First-principles data

Compound	Symmetry	Method	Result
Zn₂PdMg	I4/mmm	DFT-PBEsol	elastic tensor component C13 78.18 GPa; elastic tensor component C33 162.2 GPa; elastic tensor component C44 75.06 GPa; intraband plasma frequency ωp (isotropic average) 6.696 eV; bare in-plane plasma frequency ωp,ab 7.329 eV; unscreened plasma frequency along c 5.202 eV
GaSnSe	C2/m	HISS	calculated band gap 0.00 eV